Calculated properties

formula  symmetry  system  method  remark  result
Pb2 S2 Sn1 Te1(10-10) surface  P-3m1  14.8 Å film  SCAN+rVV10  -  electron affinity 4.1 eV
Ge1 Nb1 Si3 W1  P4mm  neutral missing Ge atom (V_Ge), 24-atom cell, from the pure elements  MS-PBEl  doubtful: it includes the strain energy of another functional's geometry  formation energy 3.0 eV
Fe4 Mn1(001) surface  Fmmm  9.9 Å film  GGA-PBEsol  -  computed band gap 0.0 eV
Cs2 F4 O2 Te1  C2/m  -  B3LYP  -  computed widest gap near the Fermi level 5.333 eV; computed gap between filled and empty levels 5.333 eV